First-principles data

ScInGa2B4N8 (space group C2)
functional: DFT (PBEsol)
mixing energy relative to InGaB₂N₄ and ScGaB₂N₄ in the I4̄ structure: 5.030 meV per atom